Calculated properties

Crystal, Symmetry, Method, Atomic volume [Å³/atom]
rhombohedral Al3As4B, R3m, MACE-MPA-0 (machine-learned potential), 21.2
orthorhombic Fe2MgO3, Immm, DFT (PBEsol), 9.5